First-principles data

Compound & System & Method & Remark & Transition level above valence band (0/-1) [eV] & Pressure coefficient of the transition level's height above the valence band (0/-1) [meV/GPa] & Pressure coefficient of the transition level's depth below the conduction band (0/-1) [meV/GPa] \\
\hline
wurtzite gallium mononitride & Ga antisite on the N site (Ga_N), global-minimum configuration found for each charge state & DD-r²SCAN & not checked against measurements & 2.96 & 9 & 29 \\